Simulation summary

* amorphous Se0.7Si0.17Ga0.13: r²SCAN+D3 (remark: a learned potential made the glass) formation energy -0.364 eV/atom
* amorphous Se0.511Sb0.2S0.179Ge0.11: r²SCAN+D3 (remark: a learned potential made the glass) formation energy -0.152 eV/atom
* amorphous Si95Sc5 oxynitride with 33% N: DFT (r2SCAN) (remark: a learned potential made the glass) formation energy -2.212 eV/atom
* amorphous Se0.54Ge0.26As0.2: r²SCAN+D3 (remark: a learned potential made the glass) formation energy -0.102 eV/atom
* amorphous Si52Al19Sc19Ti10 oxide: DFT (r2SCAN) (remark: a learned potential made the glass) formation energy -3.096 eV/atom
* amorphous silicon lanthanum aluminum oxynitride (La/(Si+La+Al) = 0.2, Al/(Si+La+Al) = 0.17, N/(N+O) = 0.4): DFT (r2SCAN) (remark: a learned potential made the glass) formation energy -2.331 eV/atom
* amorphous Si0.9Ti0.1Ox: DFT (r2SCAN) (remark: a learned potential made the glass) formation energy -2.937 eV/atom
* amorphous Se0.61Ge0.39: r²SCAN+D3 (remark: a learned potential made the glass) formation energy -0.180 eV/atom